Task: estimate the RPBE//rev-vdW-DF2 result for the surface reaction SiH₂N(C(CH₃)(NCH₃))(CH₃)(ads) → Me-amd(ads) + SiH₂(ads) on Ru(0001) (Me-amd: N,N'-dimethylacetamidinate).
Answer: forward activation barrier from the adsorbed reactant 0.12 eV

Task: estimate the HISS result for Y incorporated on the Al sublattice (YAl) in sapphire (aluminium oxide) (total spin moment of 1 μB in the +1 charge state and 0 μB in the 0 charge state).
Answer: mass-weighted displacement ΔQ between charge states +1 and 0 2.19 amu^½ Å and maximum displacement of any atom between the q = +1 and q = 0 geometries 0.22 Å

Task: estimate the rev-vdW-DF2 result for Si substituting for Se in free-standing monolayer 2H-MoSe₂ (remark: not checked against measurements).
Answer: formation energy when neutral (from diamond-structure Si and solid Se) 2.70 eV

Task: estimate the DFT-HSE06 result for tetragonal (P42/nmc) ZrO2 with Nb on 12.5% of the cation sites and compensating vacancies on 3.12% of the cation sites (stress-free, one quasi-random Zr27Nb4O64 cell) (remark: the same calculation in r2SCAN+rVV10 missed its lab check; the tetragonal cell is distorted, and is tetragonal only on average).
Answer: mean static dielectric constant at fixed strain 41.9, lowest principal low-frequency permittivity at constant strain, electronic plus ionic 21.0, intermediate principal static κ at fixed strain 50.3 and greatest principal value of the static relative permittivity tensor at zero strain change 54.6

Q: What does RPBE give for CO(ads) on clean Pd(111) (non-dissociative adsorption, θ = 0.95 nm⁻²) (remark: the same calculation in r2SCAN+rVV10 missed its lab check)?
A: The adsorption energy, defined as E(adsorbate/surface) − E(surface) − E(free adsorbate) is -1.65 eV.

Task: estimate the PBEsol + Boltzmann transport with electron-phonon scattering result for Li2 Pt1 Sb1 (No. 216) (remark: the same calculation in r2SCAN missed its lab check on Hall coefficients for a constant mean free path).
Answer: ordinary RH at 295 K (low-field limit, negative if electron-like) 2.31 ×10⁻¹⁰ m³/C and phonon-limited Hall mobility μH at 295 K 14 cm²/(V s)

Task: estimate the r²SCAN+rVV10 result for a freestanding (101)-oriented Hf₀.₅Zr₀.₅O₂ thin film 8 cation layers thick, cut from the ferroelectric orthorhombic Pca2_1 phase (polarization along c, alternating Hf and Zr planes, 1 O per 37 Å² cell on each surface replaced by 2 F each) (remark: not checked against measurements; it may have no barrier to the lower form; only metastable).
Answer: layer-averaged bond length for cation layer 1 (layer 1 at the positive polar face) 2.074 Å, layer-averaged bond length for cation layer 2 (layer 1 at the positive polar face) 2.116 Å, layer-averaged bond length for cation layer 3 (layer 1 at the positive polar face) 2.131 Å, layer-averaged bond length for cation layer 4 (layer 1 at the positive polar face) 2.125 Å, layer-averaged bond length for cation layer 5 (layer 1 at the positive polar face) 2.123 Å and layer-averaged bond length for cation layer 6 (layer 1 at the positive polar face) 2.131 Å

Q: What does DFT-HSE06 give for the H–H complex (Hᵢ–Hᵢ) in zinc-blende gallium(III) phosphide (No. 216) (lowest formation energy configuration for each q) (remark: not checked against measurements)?
A: The relaxation volume of the defect with charge 0 is 5.7 Å³, the minimum dE_f/dε over defect orientations for biaxial tensile strain in the (001) plane, charge state 0 is -45 meV/%, the maximum dE_f/dε over defect orientations for biaxial tensile strain in the (001) plane, charge state 0 is -31 meV/%, the lowest slope of formation energy vs. tensile strain among defect orientations, uniaxial stress along [110], charge 0 is -22 meV/% and the rate of change of the formation energy with uniaxial-stress tensile strain along [110], q = 0, highest value over orientations is -15 meV/%.

Q: What does r²SCAN+rVV10 on rescaled r²SCAN geometries give for the V_Al–F complex in Al1 Mo3 (No. 223) (relative to the defect-free crystal, F adjacent to 5 Mo, HF as F source and H₂ as by-product, pure Al as reservoir for the removed Al) (remark: not checked against measurements)?
A: The E_sol (no ZPE) is 5.07 eV and the energy of solution corrected for zero-point vibrations using r2SCAN frequencies is 5.01 eV.

Q: What does transition-state theory with Eckart tunneling on ωB97M-V//ωB97X-D3(BJ) give for the gas-phase reaction HfI4 + Si(OH)(OSiH3)3 → Hf(OH)I3 + SiI(OSiH3)3 (second reactant: a molecular model of a lone silanol; surface modeled: silica) (remark: not checked against measurements; another of the model's groups binds in the highest saddle, which may lie too low)?
A: The log10 of the per-collision reaction probability at 100 °C in the high-pressure limit is -10.9, the log10 of the per-collision reaction probability at 200 °C in the high-pressure limit is -10.3, the log10 of the per-collision reaction probability at 300 °C in the high-pressure limit is -9.9 and the log10 of the per-collision reaction probability at 400 °C in the high-pressure limit is -9.6.

Task: estimate the rev-vdW-DF2 result for Ta(NtBu)(NEt2)3 adsorbed on bare C54-TiSi2(001) (coverage 0.64 per nm², reacted: split into TaC12H29N3 (on Si and Ti) and C4H10N (on Si and Ti), 1 Ta-N bond opened) (remark: not checked against measurements; the thin slab distorts; the surface is metastable, as it has a lower form; other products may be lower).
Answer: energy change on reactive adsorption of the gas-phase molecule (negative if exothermic) -3.07 eV

Q: What does DFT-r2SCAN give for an O atom (bonded to 1 In, 1 Ga and 1 Zn; 3.16 Å from the defect) at an O vacancy (charge 0; the missing O was bonded to 3 In and 1 Zn; nearest metals In at 1.4 Å, In at 2.0 Å, In at 2.7 Å, Zn at 2.7 Å and Ga at 3.1 Å) in a-InGaZnO₄ (cooling rate 3 K/ps) (remark: such values missed their lab check; a learned potential made the glass; it may ionize in a larger cell)?
A: The ¹⁷O quadrupole coupling C_Q (eQV_zz/h) is 4.55 MHz and the asymmetry parameter η of the electric field gradient tensor is 0.37.